First-principles data

crystal & system & functional & remark & thermochemical threshold at 0 K [eV] \\
\hline
gas-phase reaction e + Bi(SiH$_{3}$)$_{3}$ → SiH$_{3}$⁺ + Bi(SiH$_{3}$)$_{2}$ + 2e & - & ωB97M-V//ωB97X-D3(BJ) & not checked against measurements & 10.29 \\
dissociative ionization of gaseous LuOCl into LuCl + O⁺ + 2 e⁻ by electron impact & - & ωB97M-V//ωB97X-D3(BJ) & not checked against measurements & 19.20 \\
dissociative electron attachment to gas-phase WO(NH$_{2}$)$_{2}$ yielding O⁻ and W(NH$_{2}$)$_{2}$ & - & r2SCAN-D4//ωB97X-D3(BJ) & not checked against measurements; a ground state's spin is unsure & 6.61 \\
gas-phase dissociative ionization e⁻ + CH2NMe2 → MeN=CH2 + CH3⁺ + 2 e⁻ & parent molecule: dimethylaminomethyl radical & CCSD(T)//ωB97X-D3(BJ) & not checked against measurements & 10.58 \\
the gas-phase ion-pair formation e⁻ + Te(NH2)(NEtMe) → Te(NH2)⁻ + NEtMe⁺ (rearranged) + e⁻ & - & r2SCAN-D4//ωB97X-D3(BJ) & not checked against measurements & 5.46 \\
gas-phase DI channel e⁻ + AlClBr$_{2}$ → 2e⁻ + AlClBr⁺ + Br & - & r2SCAN-D4//ωB97X-D3(BJ) & not checked against measurements & 11.97 \\
polar dissociation of an isolated HfF$_{4}$ molecule to HfF$_{3}$⁺ and F⁻ by electron impact & - & CCSD(T)//ωB97X-D3(BJ) & not checked against measurements & 11.64 \\
gas-phase Fe(CO)$_{3}$⁺ production via e⁻ + Fe(CO)$_{3}$(N$_{2}$) → Fe(CO)$_{3}$⁺ + N$_{2}$ + 2e⁻ & - & r2SCAN-D4//ωB97X-D3(BJ) & not checked against measurements & 8.70 \\
gas-phase ion-pair formation e⁻ + AsH2(NHtBu) → AsH2⁻ + NHtBu⁺ (rearranged) + e⁻ & - & B2GP-PLYP-D3(BJ)//ωB97X-D3(BJ) & not checked against measurements & 6.31 \\
electron-impact polar dissociation of Ru(PH$_{3}$) gas to Ru⁻ + PH$_{3}$⁺ & - & CCSD(T)//ωB97X-D3(BJ) & not checked against measurements; a species has a lower, rearranged form; an atom's spin-orbit lowering may be too small & 9.93 \\
Cl⁻ loss from gaseous ZnCl$_{2}$(thf) upon electron attachment to leave ZnCl(thf) & thf: tetrahydrofuran & PBE0-D3(BJ)//ωB97X-D3(BJ) & not checked against measurements & 1.07 \\
gas-phase ion-pair formation e⁻ + Ge(OMe) → Ge⁻ + OCH3⁺ (rearranged) + e⁻ & - & ωB97M-V//ωB97X-D3(BJ) & not checked against measurements & 9.64 \\
the gas-phase dissociative ionization e⁻ + MoH2F → MoHF⁺ + H + 2 e⁻ & - & B2GP-PLYP-D3(BJ)//ωB97X-D3(BJ) & not checked against measurements & 11.02 \\
gas-phase dissociative electron attachment e⁻ + SeMe(SiH3) → Se(SiH3)⁻ + CH3 & - & CCSD(T)//ωB97X-D3(BJ) & not checked against measurements & -0.04 \\
gas-phase reaction e + SnO(OH)$_{2}$ → OH⁺ + SnO(OH) + 2e & - & ωB97M-V//ωB97X-D3(BJ) & not checked against measurements & 15.81 \\
gas-phase dissociative ionization e⁻ + MoCl3(NEtMe) → MoCl2(NEtMe) + Cl⁺ + 2 e⁻ & - & r2SCAN-D4//ωB97X-D3(BJ) & not checked against measurements & 16.65 \\
gas-phase dissociative ionization e⁻ + TiCl(OMe)3 → TiCl(OMe)2 + OCH3⁺ (rearranged) + 2 e⁻ & - & ωB97M-V//ωB97X-D3(BJ) & not checked against measurements & 10.98 \\
the gas-phase ion-pair formation e⁻ + CF3C≡CH → CF3⁺ + C2H⁻ + e⁻ & parent molecule: 3,3,3-trifluoropropyne & r2SCAN-D4//ωB97X-D3(BJ) & not checked against measurements & 11.35 \\
gas-phase ion-pair formation e⁻ + SnMe3(GeH3) → SnMe3⁺ + GeH3⁻ + e⁻ & - & PBE0-D3(BJ)//ωB97X-D3(BJ) & not checked against measurements & 7.48 \\
gas-phase DI channel e⁻ + RuOF → 2e⁻ + RuO⁺ + F & - & PBE0-D3(BJ)//ωB97X-D3(BJ) & not checked against measurements; a ground state's spin is unsure & 13.22 \\
dissociative attachment of a free electron to SiOF (gas phase, products SiO⁻ and F) & - & ωB97M-V//ωB97X-D3(BJ) & not checked against measurements & 3.48 \\
gas-phase dissociative ionization e⁻ + Mo(NtBu)(NMe2)2 → Mo(NtBu)(NMe2) + NMe2⁺ + 2 e⁻ & - & B2GP-PLYP-D3(BJ)//ωB97X-D3(BJ) & not checked against measurements; a ground state's spin is unsure; the ion is taken intact, though it has a lower isomer & 12.25 \\
gas-phase ion-pair formation e⁻ + AlCl2(hfac) → AlCl2⁺ + hfac⁻ + e⁻ & hfac: hexafluoroacetylacetonato & r2SCAN-D4//ωB97X-D3(BJ) & not checked against measurements & 9.74 \\
fragmentation of the vapor-phase AlF$_{3}$(py) complex on electron capture into a AlF$_{3}$⁻ ion and a pyridine molecule & py: pyridine & PBE0-D3(BJ)//ωB97X-D3(BJ) & not checked against measurements & 0.79 \\